DFT results

Task: estimate the r²SCAN+rVV10 with HSE06 band edges result for an YCuO2(10-10)/Ba2HfS4(001) heterostructure.
Answer: valence offset (film less substrate) -0.443 eV and conduction offset (film less substrate) 1.86 eV

Task: estimate the r²SCAN+rVV10 result for Fm-3m Ag(110) on P21/m TiS3(001) (remark: this method failed a lab check: work of separation).
Answer: work of separation 0.871 J/m²

Task: estimate the a dielectric-dependent hybrid + spin-orbit coupling result for the Ba0.5Pb0.5Zr0.25Hf0.75O3/SrZrO3 interface, pseudomorphic on SrZrO3(001).
Answer: hole barrier from the first layer into the second 0.851 eV, computed first layer's gap 4.27 eV and computed second layer's gap 5.93 eV

Q: What does r²SCAN+rVV10 give for I4/mmm In(101) on Pm-3m SmRh(111)?
A: The work of separation is 2.71 J/m², the shortest distance across is 2.65 Å and the contact potential is 0.219 eV.

Task: estimate the r²SCAN+rVV10 with HSE06 band edges result for the Pt(110)/tetragonal BaTiO3(110) interface, coincidence cell 2 (remark: this method failed a lab check: a barrier's change between two metals on one substrate).
Answer: electron barrier 0.732 eV and hole barrier 2.55 eV

Q: What does HSE06 with r²SCAN's spin-orbit shift give for ScOBr on PtO2?
A: The computed lower sheet's gap is 3.43 eV and the computed upper sheet's gap is 4.83 eV.

Task: estimate the r²SCAN+rVV10 result for a CoSi(100)/AgTaF6(001) stack.
Answer: shortest distance across 2.17 Å and interface dipole -0.306 eV

Task: estimate the r²SCAN+rVV10 with HSE06 band edges result for the Au(110)/ScVO4(101) interface (remark: this method failed a lab check: a barrier's change between two metals on one substrate).
Answer: electron barrier 1.17 eV and hole barrier 2.97 eV

Task: estimate the r²SCAN+rVV10 with HSE06 band edges result for a bilayer with GaS on top of WSeS (remark: this method failed a lab check: barrier for holes).
Answer: hole barrier from the lower sheet into the upper 0.917 eV

Q: What does r²SCAN+rVV10 give for a Cu2CdSnS4(001)/cubic PbTiO3(100) stack?
A: The work of separation is 0.832 J/m², the shortest distance across is 1.95 Å and the interface dipole is -0.0858 eV.

Q: What does r²SCAN+rVV10 with HSE06 band edges give for a Si(100)/NaCl(100) heterostructure?
A: The valence offset (film less substrate) is 3.72 eV and the conduction offset (film less substrate) is -1.85 eV.

Q: What does DFT-HSE06 give for RaGeS3 (space group P21/c, no. 14)?
A: The least vertical distance from the electrons' band to the next, near its edge, in HSE06, up to 5 eV is 0.10 eV.

Q: What does r²SCAN+rVV10 give for a BaAg2(112)/CoSi2(110) stack?
A: The work of separation is 1.97 J/m², the shortest distance across is 2.49 Å and the contact potential is -2.36 eV.

Task: estimate the r²SCAN+rVV10 with HSE06 band edges result for a bilayer with WSi2N4 on top of PtSTe.
Answer: electron barrier from the lower sheet into the upper 0.707 eV

Task: estimate the DFT-r2SCAN result for the (100) surface of EuOsSi2 (space group P21/m).
Answer: surface energy 1.36 J/m²

Q: What does r²SCAN+rVV10 give for a K2PtS2(001)/SnTe(100) stack?
A: The work of separation is 0.385 J/m², the shortest distance across is 3.44 Å and the interface dipole is -1.67 eV.